SiO2 with ATO topology at 335 K and 8 bar, 20% Xe in Kr by VASP (PBE-D3) => selectivity 17.2